scandium rhodium oxide Sc2RhO5 (No. 165) | r2SCAN | E_form -2.65 eV per atom